Simulation summary

compound; space group; case; method; remark; result
K2PbF6; P-3m1; -; r²SCAN; -; "main component Vzz of the EFG tensor at F 13.0 ×10²¹ V/m²; EFG asymmetry parameter η at the F site 0.07"
Ti₃GaC₂ MAX phase; -; -; r²SCAN; -; "imaginary part of the interband dielectric function at 0.5 eV 43; imaginary part of the interband dielectric function at 0.75 eV 26; imaginary part of the interband dielectric function at 1 eV 21; imaginary part of the interband dielectric function at 1.25 eV 21; imaginary part of the interband dielectric function at 1.5 eV 19; imaginary part of the interband dielectric function at 2 eV 20"
Er2Mo2C3; C2/m; -; r²SCAN; -; "lightness (L*) 73; CIELAB a* (+ red, − green) -1; CIELAB b* (+ yellow, − blue) 8; chroma (C*ab) 8"
Fe₃Ir; R3̄m, No. 166; -; r²SCAN; -; "average QTAIM charge of Fe 0.34 e; average QTAIM charge of Ir -1.01 e"
CePt2Al2; P4/nmm; -; r²SCAN; -; "Ce-5d N(EF) per eV per Ce atom 0.85; Ce-4f N(EF) per eV per Ce atom 0.81; Pt-5d N(EF) per eV per Pt atom 0.37; Al-3p N(EF) per eV per Al atom 0.54"
C15H18ClNO; P-1; -; r²SCAN+rVV10; -; "magnitude of e²qQ/h at the N site 6.76 MHz; highest pure quadrupole resonance frequency of nitrogen 6.21 MHz; main component Vzz of the EFG tensor at Cl 34.1 ×10²¹ V/m²; EFG asymmetry parameter η at the Cl site 0.15; magnitude of e²qQ/h at the Cl site 67.3 MHz; highest pure quadrupole resonance frequency of chlorine 33.8 MHz"
Ba4FeGa2S6F4; Pnma; -; HSE; -; calculated energy band gap 3.35 eV
ZrCoIrAl; F4̄3m, No. 216; -; r²SCAN; metallic, and in good metals electrons carry most of the heat; "Pugh's ratio B/G 2.19; longitudinal wave speed cL 5.46 km s⁻¹; shear wave velocity 2.91 km s⁻¹; average sound velocity 3.25 km s⁻¹; ΘD 391 K; κph,min 1.0 W/(m K)"
C₃₆H₂₆Cd₂Cl₄N₈; P1̄, No. 2; -; r²SCAN+rVV10; -; "average QTAIM charge of Cd 1.21 e; average QTAIM charge of C 0.24 e; average QTAIM charge of N -1.32 e; average QTAIM charge of H 0.09 e; average QTAIM charge of Cl -0.70 e"
NiRhCu2; P4mm; -; r²SCAN; -; "imaginary part of the interband dielectric function at 3 eV 12; imaginary part of the interband dielectric function at 5 eV 5.0"
scheelite-type RbTcO4; I41/a; -; r²SCAN; -; calculated direct band gap 3.88 eV
Mg₂Au₆Sn; C2/m, No. 12; 119Sn Mössbauer spectrum; r²SCAN; -; "Sn isomer shift relative to CaSnO₃ or SnO₂ 2.01 mm/s; ΔEQ(Sn) -0.55 mm/s; main component Vzz of the EFG tensor at Sn 6.17 ×10²¹ V/m²; EFG asymmetry parameter η at the Sn site 0.65"
La₅Ir₂Zn₅; C2/m, No. 12; -; r²SCAN; -; second-order elastic constant C46 6.1 GPa
Mn3OF5; C2/m; -; r²SCAN+U shifted to the HSE06 gap; -; "calculated absorption onset relative to the band gap 0.10 eV; photon energy at which the direct absorption coefficient reaches 10 μm⁻¹ 2.56 eV; α_dir(589 nm) 0.00 per μm; photovoltaic efficiency limit of a 0.5 μm film from direct optical transitions 11.8 %"
Ti₄Ge(PO₄)₆; R3, No. 146; -; r²SCAN+U shifted to the HSE06 gap; -; "photon energy at which the direct absorption coefficient reaches 1 μm⁻¹ 4.34 eV; calculated absorption onset relative to the band gap 0.06 eV; photon energy at which the direct absorption coefficient reaches 10 μm⁻¹ 4.52 eV; α_dir(589 nm) 0.00 per μm; photovoltaic efficiency limit of a 0.5 μm film from direct optical transitions 0.0 %"
K₂CuMgBr₅; Cmc2₁, No. 36; -; r²SCAN+rVV10; -; volume 27.8 Å^3/atom
Ag₂FeF₅; Immm, No. 71; -; r²SCAN+U; -; average spin moment ms per Fe site including the moments it induces 5 μB
LaIrSiN; P4/nmm, No. 129; -; r²SCAN; -; "ħω_p (intraband, unscreened) 3.82 eV; lowest principal unscreened plasma frequency 3.73 eV; lowest plasmon energy 1.03 eV; interband transition threshold 1.23 eV; spectral width of the transmission window above the plasmon 0.20 eV; opaque-surface solar absorptance α_sol 64 %"
La₃SbP; Pnma, No. 62; -; r²SCAN+rVV10; -; ΔHf -1.36 eV atom⁻¹
BaZrWO₆; P3̄1c, No. 163; -; r²SCAN; -; volume 15.9 Å^3/atom
La₃SiN; P4/mbm, No. 127; -; r²SCAN+rVV10; -; "σ_abs/V for a small spherical nanoparticle in water at λ = 400–700 nm 16 μm²/μm³; σ_abs/V for a small spherical nanoparticle in water at λ = 700–1350 nm 7.3 μm²/μm³"
AgAu₇Ga₂; I4/mmm, No. 139; -; r²SCAN; -; "imaginary part of the interband dielectric function at 3 eV 6.4; imaginary part of the interband dielectric function at 5 eV 4.2"
PtCuZn₂; Pmmn, No. 59; -; r²SCAN; -; "ħω_p 7.27 eV; RMS Fermi velocity 9.40 ×10⁵ m/s; ρ0λ product 9.37 ×10⁻¹⁶ Ω m²; minimum plasma frequency 5.86 eV; maximum Drude plasma frequency 8.32 eV; ρλ product along the best axis 7.40 ×10⁻¹⁶ Ω m²"
MgZrP; P4/nmm; -; r²SCAN; -; "Zr 4d electron count per atom (filled states) 3.4; Zr 4d-band center vs. EF (occupied states) -1.88 eV; P 3p electron count per atom (filled states) 4.3; P 3p-band center vs. EF (occupied states) -3.54 eV"
NbV₅C₃; C2/m, No. 12; -; r²SCAN; -; "real part of the dielectric constant at a wavelength of 633 nm 3.0; imaginary permittivity ε″ at 633 nm 22"
Mg₃RhIr₂In₃; P6̄2m, No. 189; -; r²SCAN; -; "σ_abs/V for a small spherical nanoparticle in water at λ = 400–700 nm 19 μm²/μm³; σ_abs/V for a small spherical nanoparticle in water at λ = 700–1350 nm 5.3 μm²/μm³"
CaLaIn₄; F4̄3m, No. 216; -; r²SCAN; -; "average QTAIM charge of Ca 1.30 e; average QTAIM charge of La 1.22 e; average QTAIM charge of In -0.63 e"
Tl2CeScSe4; P2/m; -; r²SCAN+rVV10; -; net magnetic moment μ 0.12 Bohr magnetons per atom
BaMgGa₂; P2₁/m, No. 11; -; r²SCAN; -; "real part of the dielectric constant at a wavelength of 633 nm 2.0; imaginary permittivity ε″ at 633 nm 17"
Ag2Au5Al; Pbam; -; r²SCAN; -; "real part of the dielectric constant at a wavelength of 633 nm -15; imaginary permittivity ε″ at 633 nm 9.7"
NpCCl; C2/m, No. 12; 237Np Mössbauer spectrum; r²SCAN+rVV10; -; Np isomer shift relative to NpAl₂ 14 mm/s
Y₂ScRh₃; Cmmm, No. 65; -; r²SCAN; -; "ħω_p (intraband, unscreened) 4.53 eV; lowest principal unscreened plasma frequency 4.14 eV; lowest plasmon energy 11.30 eV; plasmonic quality factor −ε1/ε2 at 633 nm 0.43; opaque-surface solar absorptance α_sol 41 %; visible light transmittance of a 10 nm film 45 %"